Calculated properties

| compound | space group | case | experimental value | method | remark | ΔEf [eV atom⁻¹] |
|---|---|---|---|---|---|---|
| hexagonal WTa2N3 | P-6m2 | - | - | PET-OMat-S (machine-learned potential) | - | -0.86 |
| w-BN | P63mc | - | formation enthalpy -262 kJ/mol (w-BN (wurtzitic), 298 K, derived from measured w-BN to h-BN transformation enthalpy, differential scanning calorimetry) | vdW-DF-C09 | - | -1.66 |
| hexagonal Y4Ni16B3C | P-6m2 | - | - | PBE | - | -0.43 |
| tetragonal VNi4As2 | P42/mnm | - | - | PBE | - | -0.21 |
| orthorhombic InAsO4 | Cmcm | - | InAsO4 (phase not stated): formation enthalpy -233.8 kcal/mol, or -1.69 eV/atom (298 K) | PBE | doubtful: it includes the strain energy of another functional's geometry | -1.34 |
| orthorhombic MgZrO3 | Amm2 | - | - | PBEsol | - | -2.83 |
| tetragonal CoNi4Si10 | I4/m | - | - | r2SCAN | - | -0.39 |
| monoclinic TaW3Si8 | C2/m | - | - | PBEsol | doubtful: it includes the strain energy of another functional's geometry | -0.45 |
| trigonal CdZrSb2 | P3m1 | - | - | MACE-MPA-0 (machine-learned potential) | - | -0.09 |
| orthorhombic InGaNAs | Pmm2 | - | - | PET-OMat-S (machine-learned potential) | - | -0.01 |
| tetragonal ZrV2N3 | I4/mmm | - | - | r2SCAN | - | -1.33 |
| cubic NaBi2 | Fd-3m | - | - | r2SCAN | doubtful | -0.14 |
| trigonal SnPtSe4 | P3m1 | - | - | TPSS | doubtful: it includes the strain energy of another functional's geometry | -0.36 |
| monoclinic Au3In2Sn | C2/m | - | - | PBE | doubtful: it includes the strain energy of another functional's geometry | -0.05 |
| Ge2Si | I4/mmm | - | - | r2SCAN | doubtful: it relaxed to a cell whose proportions differ from the given one's by over 8% | 0.63 |
| monoclinic Mg2SnGeN4 | Pc | - | - | PET-MAD-S 1.6+D3(BJ) (machine-learned potential) | - | -0.68 |
| SnSi4CGe4 | Cm | - | - | PET-MAD-S 1.6 (machine-learned potential) | - | 0.20 |
| tetragonal CaAl2TiO6 | P4/mmm | - | - | PBE | doubtful: it includes the strain energy of another functional's geometry | -2.54 |
| orthorhombic NbTa3Si4 | Pmm2 | - | - | PBEsol | doubtful: it includes the strain energy of another functional's geometry | -0.36 |
| trigonal K3NaCr2O8 | - | - | - | PBE | - | -2.03 |
| rutile MoO2 | P42/mnm | started as P21/c | formation enthalpy -130 kcal/mol (tetragonal, TiO2 type, 298 K) | PBE | - | -1.78 |
| hexagonal InGaSe2 | P-6m2 | - | - | PBE+D4 | - | -0.51 |
| Mo2ReS5Se | - | 2D sheet | - | PBEsol | doubtful: it includes the strain energy of another functional's geometry | -0.71 |
| Pb2FeN2 | I4/mmm | - | - | MACE-MPA-0 (machine-learned potential) | not the ground state | 0.57 |
| orthorhombic ScPtZn | Cmcm | - | - | PBEsol | - | -0.93 |
| trigonal Ta2WMo2C5 | P3m1 | - | - | TPSS | doubtful: it includes the strain energy of another functional's geometry | -0.24 |
| Al2Pd3 | Fmmm | - | - | PBE | doubtful: it relaxed to a cell whose proportions differ from the given one's by over 8% | -0.82 |
| Ba2ScTaO6 | P4/mmm | - | - | AM05 | - | -3.36 |
| pilsenite (Bi4Te3) | R-3m | - | - | optB88-vdW | - | -0.19 |
| tetragonal Pb2TiNbO6 | P4/mmm | - | - | PBEsol | doubtful: it includes the strain energy of another functional's geometry | -2.31 |
| orthorhombic Co3Ag3Sn2 | Pmm2 | - | - | PBEsol | - | 0.20 |
| tetragonal Zr3Ag3Sn2 | P4mm | - | - | PBE | doubtful: it includes the strain energy of another functional's geometry | -0.21 |